compound; symmetry; method; result
InBNP; R3m; HSE06; calculated E_g (direct) 0.916 eV
Ti3RuOs2; P-3m1; PBEsol; "polycrystalline longitudinal sound velocity 5.992 km s⁻¹; polycrystalline shear wave velocity 3.306 km s⁻¹; θ_D^el 452.3 K"